{"compound": "CsNa2BO3", "system": "(100) thin film, ~9 Å thick", "method": "PBE0@PBE", "IP [eV]": 5.74}
{"compound": "PtNi2", "space_group": "P2/m", "system": "(001) surface, 18.8 Å film", "method": "vdW-DF-cx", "computed bandgap [eV]": 0.00}
{"compound": "C16 Zr2Ni", "system": "neutral hydrogen at an interstitial site (H_{i}), 24-atom host supercell", "method": "r2SCAN meta-GGA", "near-Fermi-level density of states (DOS, window half-width ≈ 0.4 eV) [states/eV per atom]": 1.004}
{"compound": "ferroferric oxide", "space_group": "I41/amd, #141", "method": "DFT (PBEsol)", "near-Fermi-level density of states (DOS, window half-width ≈ 0.4 eV) [states/eV per atom]": 0.504, "spin polarisation in the vicinity of the Fermi level [%]": -66.89, "maximum spin magnetic moment on a single atom [Bohr magnetons]": 3.481, "experimental value": "Fe3O4 (Fd-3m): ordered moment 3.7 μB (powder, for Fe, 298 K, B (octahedral) site, room temperature uncertain)"}
{"compound": "ordered YRe2Si0.5Ge0.5C", "space_group": "Amm2, #38", "method": "PET-MAD-S 1.6 (machine-learned potential)", "volume [Å3/atom]": 15.7}
{"compound": "ordered Sn0.125Ge0.875", "space_group": "Cm, #8", "method": "HSE06 hybrid DFT", "computed ε(lowest unoccupied) − ε(highest occupied) [eV]": 0.096}
{"compound": "indium monotelluride", "system": "2D slab", "method": "DFT (PBE)", "IP [eV]": 5.40}
{"compound": "CuZnO2", "space_group": "P3m1, #156", "system": "nitrogen-on-oxygen substitution (NO) (site 3 of 6), site fraction 1/18", "method": "r2SCAN meta-GGA", "a-axis lattice constant [Å]": 3.198, "unit cell dimension c [Å]": 15.59, "mean dopant–neighbour distance over the 4 closest atoms [Å]": 1.909, "change in cell volume per atom [%]": -0.108}